single Zn adatom on monolayer MoSe2, no chemical reaction with the support; rev-vdW-DF2 (remark: the same calculation in r2SCAN+rVV10 missed its lab check); binding energy relative to the free atom (positive = bound): 0.16 eV
a single Re adatom on α-cristobalite SiO2(101) with 4.9 F per nm², unreacted with the surface; HSE06+D3(BJ)//r²SCAN+rVV10 (remark: the same calculation in r2SCAN+rVV10 missed its lab check; rests on an intact structure that is metastable against reacting with the surface); binding energy relative to the free atom (positive = bound): 0.34 eV
single Fe adatom on bare CoSi2(111), ending in a Si-Co-Si trilayer, no chemical reaction with the support; RPBE (remark: the same calculation in r2SCAN+rVV10 missed its lab check); binding energy relative to the free atom (positive = bound): 4.83 eV
a single Mg adatom on bare GaAs(110), unreacted with the surface; DFT-PBEsol (remark: the same calculation in r2SCAN+rVV10 missed its lab check); binding energy relative to the free atom (positive = bound): 1.52 eV